Calculated properties

* monoclinic CoZr₃Si₃ (C2/m): vdW-DF2 DOS within ~0.4 eV of EF 0.561 states/eV per atom
* orthorhombic Zn₂Co₃B₂ (Cmmm), ferromagnetically ordered: optB88-vdW DOS within ~0.4 eV of EF 0.766 states/eV per atom, DOS spin polarization near EF -24.84 %, largest atomic spin magnetic moment 0.658 μB
* Ti2NbWCo4Al4 (Cm): rSCAN DOS within ~0.4 eV of EF 0.635 states/eV per atom
* monoclinic Rh₄TiHf₃Ge₄ (Pm): DFT (r2SCAN) DOS within ~0.4 eV of EF 0.618 states/eV per atom
* orthorhombic Cu₄LiPt₇ (Pmm2): optB88-vdW DOS within ~0.4 eV of EF 0.691 states/eV per atom
* monoclinic Co₆Hf₄Mg₃Li (Pm): DFT (r2SCAN) (remark: doubtful: the average over energy may be far from the value at the Fermi level itself, and can even change the other way) DOS within ~0.4 eV of EF 0.768 states/eV per atom
* tetragonal ZnCuScMg (P4₂/mmc): DFT-PBEsol DOS within ~0.4 eV of EF 0.676 states/eV per atom
* trigonal Sn₉Si₇ (P3m1), at a pressure of 6 GPa: TM (remark: doubtful: the cell isn't fully relaxed) DOS within ~0.4 eV of EF 0.173 states/eV per atom
* orthorhombic MoWZr₂S₈ (Pmm2): r2SCAN-L DOS within ~0.4 eV of EF 0.546 states/eV per atom
* Ni3AuSn2 (P3m1): DFT-PBEsol DOS within ~0.4 eV of EF 0.657 states/eV per atom
* triclinic CuPd₄Mn (P1̄): DFT-PBEsol DOS within ~0.4 eV of EF 0.825 states/eV per atom, largest atomic spin magnetic moment 3.791 μB
* rhombohedral Al₃VZr₂ (R3̄m), spin-restricted: DFT-PBEsol DOS within ~0.4 eV of EF 0.905 states/eV per atom, energy relative to the ferromagnetically initialized configuration 0.00 meV per V atom
* Cu3AuIn5Sn3 (Cm): HSE03 DOS within ~0.4 eV of EF 0.302 states/eV per atom
* orthorhombic CoPtFeMn (Imm2), -3.6% uniaxial deformation along [100], cell otherwise fixed: DFT (LDA) DOS within ~0.4 eV of EF 1.418 states/eV per atom, largest atomic spin magnetic moment 1.922 μB
* orthorhombic Ni₆Pt₅PdCo₂Mn₂ (Fmm2): DFT-PBEsol DOS within ~0.4 eV of EF 1.142 states/eV per atom, DOS spin polarization near EF -40.47 %, largest atomic spin magnetic moment 3.510 μB
* tetragonal Ni₁₁Hf₉ (I4/m), at a pressure of 4 GPa: DFT-PBEsol DOS within ~0.4 eV of EF 0.678 states/eV per atom
* monoclinic Mo₇W₅ (P2/m), (001) biaxial strain, ε∥ = +2%, ε⊥ = 0: DFT-PBEsol (remark: doubtful) DOS within ~0.4 eV of EF 0.572 states/eV per atom
* trigonal HfNb₂Pb₃O₉ (P3̄m1): DFT-PBEsol DOS within ~0.4 eV of EF 0.341 states/eV per atom, shear modulus (VRH average) 49.22 GPa, aggregate Young's modulus Y (VRH) 135.7 GPa, stiffness matrix element C11 251.0 GPa, stiffness matrix element C12 144.2 GPa, stiffness matrix element C13 167.8 GPa
* trigonal BiCaF₆ (P3): DFT-PBEsol (remark: doubtful: the average over energy may be far from the value at the Fermi level itself, and can even change the other way) DOS within ~0.4 eV of EF 0.223 states/eV per atom
* tetragonal Al₂PtRh₂IrMn₂ (I4̄): DFT (LDA) DOS within ~0.4 eV of EF 0.450 states/eV per atom, DOS spin polarization near EF 38.33 %, largest atomic spin magnetic moment 3.467 μB
* trigonal Hf₅S₃Se₆Te (P3m1): hybrid DFT (HSE06) DOS within ~0.4 eV of EF 0.121 states/eV per atom
* Pt4S6SeTe (P3m1): MS-B86bl DOS within ~0.4 eV of EF 0.162 states/eV per atom
* rhombohedral AlMo₄W₂Ti (R3m), -2% axial strain in the [0001] direction: DFT-PBEsol DOS within ~0.4 eV of EF 0.802 states/eV per atom, strain energy 5.694 meV per atom, uniaxial stress (tension positive) -5.923 GPa
* triclinic C₁₀H₈Cl₂AuI₂N₂ (P1̄): r2SCAN+D3(BJ)-ATM (remark: doubtful: a missing or small moment may come from starting with too little spin, or none) DOS within ~0.4 eV of EF 0.110 states/eV per atom
* orthorhombic GaInAg₄ (Cmcm), (100) biaxial strain, ε∥ = -1.5%, ε⊥ = 0: DFT-PBEsol DOS within ~0.4 eV of EF 0.227 states/eV per atom, strain energy 5.856 meV per atom, average in-plane normal stress (+ tensile, − compressive) -3.785 GPa
* rhombohedral Pd₈PtCa₃ (R3̄m): hybrid DFT (HSE06) DOS within ~0.4 eV of EF 0.460 states/eV per atom
* hexagonal Nb₄GeC₃ (P6₃/mmc): DFT-PBEsol DOS within ~0.4 eV of EF 0.411 states/eV per atom
* orthorhombic CuPd₃Mg₄ (Pmmm): DFT-PBEsol DOS within ~0.4 eV of EF 0.353 states/eV per atom, total-energy difference E − E(ordered I4/mmm) -1.291 meV per atom
* orthorhombic Ir₃RuO₈ (Immm), (100) biaxial strain, ε∥ = -3%, ε⊥ = 0: DFT-PBEsol DOS within ~0.4 eV of EF 0.429 states/eV per atom, strain energy 39.95 meV per atom, average in-plane normal stress (+ tensile, − compressive) -21.22 GPa
* tetragonal Ir₄Fe₃Si (I4/mmm): DFT-PBEsol DOS within ~0.4 eV of EF 0.865 states/eV per atom, largest atomic spin magnetic moment 2.772 μB
* monoclinic MoW₂ZrSe₃S₅ (Pm), +0.5% axial strain in the [100] direction: r2SCAN+D3(BJ) DOS within ~0.4 eV of EF 0.250 states/eV per atom, strain energy 0.244 meV per atom, uniaxial stress (tension positive) 0.898 GPa
* rhombohedral Al₇Cd₂Y₃ (R3̄m): DFT-PBEsol DOS within ~0.4 eV of EF 0.362 states/eV per atom